Computed values

W4Ru3Ni (space group Fmmm, No. 69) by vdW-DF2 => DOS near E_F (about ±0.4 eV) 0.746 states/eV per atom
Ca2LaNbO6 (space group R3, No. 146), P substituting for O (next to 2 Ca, 1 La and 1 Nb), 1 of 18 replaced by r2SCAN => ΔE_sub 6.30 eV